The initial uptake of bis(ethylcyclopentadienyl)ruthenium after the inhibitor butylphosphonic acid (100 Pa; a layer with a one-molecule gap in each cell wherever it stays, which leaves SiOCH with none) on clean Mo(110) vs. SiOCH modelled as methylated a-SiO₂ with 2.8 Si-CH₃/nm² and 1.4 OH/nm² (precursor partial pressure 10 Pa) was studied in transition-state theory on rev-vdW-DF2//r2SCAN+rVV10 (no better than guessing on published processes) (remark: this method missed its lab check on sticking probabilities; first steps on ideal surfaces, not a film's selectivity; one patch of a glass that a learned potential made; the slab may have a lower form; this approach missed its lab check on selectivity; uptake on Mo(110) may be too low; uptake on SiOCH may be too high), where its log10 of the uptake rate on Mo(110) over that on SiOCH (250 °C) equals -24.2.